r²SCAN+rVV10 gives a free-standing (11-20) film of 10 cation layers cut from wurtzite (P63mc) GaN (at +2% biaxial strain, bare) (remark: not checked against measurements) an average metal–nitrogen bond distance for surface N bonded to 3 cations of 1.88 Å and an average Bader charge on surface N atoms bonded to 3 cations of -1.53 e.